PBEsol ΔSCF on r2SCAN+rVV10 geometries predicts that a Mo atom (in ClMoO2; bonded to 2 O and Cl, and to O and W of the surface) of the adsorbed product of the step MoO2Cl2 → MoO2Cl* + Cl* on W(110), with half a layer of O in threefold hollows (2×1) (coverage 0.88 per nm²) (remark: not checked against measurements; the product may have lower forms; less sure for a transition metal in a compound) has an EB(Mo 3d5/2) + Φ(adsorbate-free surface) − EB(Mo 3d5/2, Mo bonded to 2 O and 2 Cl in MoO2Cl2 gas) of -4.67 eV.
PBEsol ΔSCF on r2SCAN+rVV10 geometries predicts that a Mo atom (bonded to 6 C) of intact adsorbed Mo(CO)6 on pristine (001) facet of m-HfO2 (coverage 0.95 × 10¹⁴ cm⁻²) (remark: not checked against measurements; the surface is metastable, as it has a lower form; a bond of the surface opens; less sure for a transition metal in a compound) has a Mo 3d5/2 XPS binding-energy shift relative to Mo bonded to 6 C in gas-phase molybdenum hexacarbonyl of -1.49 eV.